Formula, Symmetry, Case, Functional, Atomic volume [Å³/atom]
monoclinic CrAu4 intermetallic, C2/m, "(001) biaxial strain, ε = +4.5%", SevenNet-l3i5 (machine-learned potential), 18